crystal  space group  functional  remark  formation enthalpy [eV per atom]
C1 Ga1 Mn4  I422  DFT (r2SCAN)  not the ground state; doubtful  0.7
Zn2Si  Fm-3m  vdW-DF2  -  0.2
Pt1 S3 Se5 V3  P3m1  vdW-DF2  -  -0.6
B1 Cu6 Sn2  Fm-3m  GAM  -  0.2